DFT-r2SCAN run on AgBaTeF [P4/nmm], Cd(Ag) defect, x_Cd = 25% finished: cell length a = 4.567 Å, lattice constant c = 9.930 Å, ⟨d⟩ from the doped site to its 8 NNs = 3.137 Å, ΔV/V (per-atom volumes) = 3.247 %
PET-MAD-S 1.6 (machine-learned potential) run on Rh4IrSr2Sb3 [P-4m2], V(Rh)^{0} defect (site 1 of 3), pure-element reservoirs, 30-atom supercell finished: formation energy E_f = 0.84 eV
PET-OMat-S (machine-learned potential) run on Ni4Co2La3 [C2/m], (010) slab, 5.9 Å slab finished: surface energy = 1.32 J m⁻²
BEEF-vdW run on Sr2SbBr [R-3m], (11-20) slab, 9.5 Å slab finished: CBM depth below vacuum = 3.20 eV
DFT-PBEsol run on AlAg2La8 [C2/m], (110) slab, 14.8 Å slab finished: work function Φ = 2.84 eV
DFT-HSE06 run on NbTi4CN4 [I4/mmm], V(Ti)^{0} defect (next to 6 N), pure-element reservoirs, 50-atom supercell (remark: doubtful: it includes the strain energy of another functional's geometry) finished: formation energy E_f = 2.77 eV
DFT-PBEsol run on Cd2Si2As3P [C2] finished: hole eff. mass (directional harmonic avg.) = 0.148 mₑ, Voigt–Reuss–Hill shear modulus = 34.18 GPa, VRH Young's modulus = 88.32 GPa, maximum zone-centre vibrational frequency of the computational cell = 448.6 cm^-1, mixing energy relative to CdSiP2 and CdSiAs2 in the I-42d structure = 2.738 meV atom⁻¹, Poisson's ratio ν_H in the Hill approximation = 0.292
r2SCAN+SOC run on WTaSi4 [P4/mmm], (110) slab, 6.8 Å slab finished: average DOS within approximately ±0.2 eV of the Fermi level = 0.644 states/eV per atom
DFT (LDA) run on CoCuSn2 [P-3m1], (10-10) surface, 6.9 Å film finished: average DOS within approximately ±0.2 eV of the Fermi level = 0.674 states/eV per atom
DFT-HSE06 run on ordered AlAs0.6Sb0.4 [Cm], Te(As) defect (site 1 of 2), 1-in-15 replacement (remark: doubtful) finished: substitution energy = 1.34 eV
DFT-HSE06 run on CoRu5Sc6 [Immm], (001) slab, 20.0 Å slab finished: calculated bandgap energy = 0.00 eV
B1WC run on V2In2O7 [C2/m], Pb(In) defect, x_Pb = 25% (remark: doubtful) finished: calculated largest E_g near the Fermi energy = 0.806 eV
LDA (VWN) run on ordered Hf0.5Ti0.5SSe [P2/m], two-dimensional structure, 1-layer finished: average DOS within approximately ±0.2 eV of the Fermi level = 0.146 states/eV per atom
DFT-HSE06 run on AuMgSr [Pnma], (010) slab, 4.5 Å slab finished: average DOS within approximately ±0.2 eV of the Fermi level = 0.427 states/eV per atom
DFT-HSE06 run on YLa2Mg [C2/m], (100) slab, 7.8 Å slab finished: calculated bandgap energy = 0.00 eV
r2SCAN+D3(BJ) run on VNb4N5 [P-6m2], H(N) defect (site 2 of 3), 1-in-20 replacement finished: substitution energy = 4.82 eV
r2SCAN+rVV10 run on alpha-VSr2O4, (001) slab, 18.9 Å slab finished: average DOS within approximately ±0.2 eV of the Fermi level = 0.324 states/eV per atom, spin polarisation near the Fermi level = 97.86 %, largest on-site spin moment = 1.017 μB
DFT-r2SCAN run on Ni5Ge [Cmmm] finished: magnetization M = 0.35 μ_B/atom
DFT-PBEsol run on BiIn7Au4 [P-43m], Au(i)^{0} defect, 24-site supercell finished: average DOS within approximately ±0.4 eV of the Fermi level = 0.352 states/eV per atom
DFT-PBEsol run on keutschite (Cu2AgAsS4), H(i)^{0} defect, pure-element reservoirs, 40-atom supercell finished: formation energy E_f = 0.70 eV
DFT-PBEsol run on Y3GeC [Cmcm] finished: volume per atom = 21.4 Å3/atom
DFT-PBEsol run on Ti2MgO4 [I4_1/amd], Pb(Ti) defect, 1-in-8 replacement (remark: doubtful) finished: substitution energy = 5.28 eV
vdW-DF2 run on Pt3B [P222_1], Ga(B) defect, 1-in-8 replacement (remark: doubtful: it includes the strain energy of another functional's geometry) finished: substitution energy = 0.43 eV
DFT-PBEsol run on CuY2Ca [P4/mmm], Au(Cu) defect, 1-in-8 replacement finished: average DOS within approximately ±0.4 eV of the Fermi level = 1.254 states/eV per atom